Calculated properties

the Zn (0001)/monolayer WSi2N4 contact was studied in r2SCAN+rVV10 with HSE06 band edges (remark: this method failed a lab check: a barrier's change between two contacts, against spectra), where its Φ_Bn equals 0.962 eV and its Φ_Bp equals 1.73 eV. the Ni (100)/Sr3SiO5 (100) contact was studied in r2SCAN+rVV10 with HSE06 band edges (remark: this method failed a lab check: a barrier's change between two metals on one substrate), where its Φ_Bn equals 3.28 eV and its Φ_Bp equals 2.33 eV.